DFT results

## Mn2O(AsO4) [C2/c]
r2SCAN+U results
enthalpy of formation: -1.81 eV/atom

## La2Ni2In [Cmmm, orthorhombic]
DFT-r2SCAN results
enthalpy of formation: -0.45 eV/atom

## GdCo3Si2 [P6/mmm, hexagonal]
DFT-r2SCAN results
enthalpy of formation: -0.55 eV/atom

## CsTl2Bi [Fm-3m, cubic]
DFT-PBE results
enthalpy of formation: -0.15 eV/atom

## Fe3VO6 [Pna21, orthorhombic]
r2SCAN+U results
enthalpy of formation: -1.87 eV/atom

## RuCl2F2 [P21/c, monoclinic]
r2SCAN+rVV10 results
enthalpy of formation: -1.36 eV/atom

## CaMgSiO4 [C2/c]
DFT-r2SCAN results
enthalpy of formation: -3.17 eV/atom
experiment: CaMgSiO4 (monticellite, Pnma): formation enthalpy = -2253.1 kJ/mol (298 K)

## chalcopyrite LiGaSe2
HSEsol results
enthalpy of formation: -1.04 eV/atom

## LaCo2 [Cmcm, orthorhombic]
DFT-PBE results
enthalpy of formation: -0.01 eV/atom

## LiLaCu2P2 [P-3m1]
DFT-r2SCAN results
enthalpy of formation: -0.92 eV/atom

## AcPtSb [P213, cubic]
r2SCAN+rVV10 results
enthalpy of formation: -1.18 eV/atom

## CsAgTiO3 [C2/c, monoclinic]
DFT-HSE06 results
enthalpy of formation: -2.05 eV/atom